compound  symmetry  functional  remark  ratio of maximum to minimum directional lattice thermal conductivity at 300 K from the Boltzmann transport equation with r2SCAN+U  lowest directional κ<sub>L</sub> at 300 K (r2SCAN+U, phonon BTE) [W m⁻¹ K⁻¹]  directionally averaged κ<sub>L</sub> at 300 K (BTE, r2SCAN+U) [W m⁻¹ K⁻¹]  average lattice thermal conductivity at 300 K for a grain size of 20 nm (r2SCAN+U) [W m⁻¹ K⁻¹]
WBO<sub>3</sub>  P6<sub>3</sub>/m  Boltzmann equation in r²SCAN+U  without scattering by spins  1.63  15.27  18.47  5.3